crystal  symmetry  system  theory  remark  result
ZrNbGa  P4/nmm  -  PBEsol+SOC  -  density of states within about 0.4 eV of the Fermi level 0.830 states/eV per atom
SrNiAu2  R3m  -  DFT-r2SCAN  doubtful: the average over energy may be far from the value at the Fermi level itself, and can even change the other way  density of states within about 0.4 eV of the Fermi level 0.585 states/eV per atom
LaCo2BC  No. 107  -  HSE12  -  density of states within about 0.4 eV of the Fermi level 0.229 states/eV per atom
ScAlTe2  No. 164  4 + 4 superlattice  DFT-r2SCAN  -  density of states within about 0.4 eV of the Fermi level 0.481 states/eV per atom
YNi2In  No. 51  -  HISS  -  density of states within about 0.4 eV of the Fermi level 0.419 states/eV per atom
Ir2GaGe  No. 26  1 + 1 superlattice  DFT-r2SCAN  -  density of states within about 0.4 eV of the Fermi level 0.296 states/eV per atom
MnRuAs2P2  No. 10  1 + 1 superlattice  DFT (LDA)  -  density of states within about 0.4 eV of the Fermi level 0.395 states/eV per atom; spin polarisation near the Fermi level -54.02 %; largest spin moment on one atom 1.038 μB
Ir4SiGe  No. 14  2 + 2 superlattice  DFT-PBEsol  -  density of states within about 0.4 eV of the Fermi level 0.516 states/eV per atom
TaRhCuPt3  No. 160  -  WC  -  density of states within about 0.4 eV of the Fermi level 0.779 states/eV per atom
MnIrPt2  No. 123  -  WC  not the ground state  density of states within about 0.4 eV of the Fermi level 0.893 states/eV per atom; spin polarisation near the Fermi level 45.29 %; largest spin moment on one atom 3.237 μB; magnetocrystalline anisotropy (positive for an easy axis) 1.120 meV/atom; magnetocrystalline anisotropy per volume (positive for an easy axis) 12.70 MJ/m³; orbital moment of the most magnetic element 0.112 μB
Sc4Mn2Fe2Si3Ge  No. 6  4 + 4 superlattice  HSEsol  -  density of states within about 0.4 eV of the Fermi level 0.381 states/eV per atom; spin polarisation near the Fermi level -42.06 %; largest spin moment on one atom 3.996 μB
HfTaO4  P2/m  -  r2SCAN+rVV10  -  density of states within about 0.4 eV of the Fermi level 0.569 states/eV per atom
La4GeSi3  No. 25  -  DFT-HSE06  -  density of states within about 0.4 eV of the Fermi level 0.634 states/eV per atom
WBC  No. 13  2 + 2 superlattice  DFT-PBEsol  -  density of states within about 0.4 eV of the Fermi level 0.331 states/eV per atom; shear modulus (Hill average) 222.1 GPa; Young's modulus (Hill average) 552.7 GPa; Poisson's ratio (Hill average) 0.244; longitudinal speed of sound in a polycrystal 7.133 km/s; transverse speed of sound in a polycrystal 4.148 km/s
CaLaTe2  No. 123  -  WC  -  density of states within about 0.4 eV of the Fermi level 0.417 states/eV per atom
Zr2Si  P4/nmm  -  DFT-r2SCAN  -  density of states within about 0.4 eV of the Fermi level 0.683 states/eV per atom; shear modulus (Hill average) 64.83 GPa; Young's modulus (Hill average) 165.3 GPa; elastic constant C11 167.2 GPa; elastic constant C12 105.8 GPa; elastic constant C13 70.65 GPa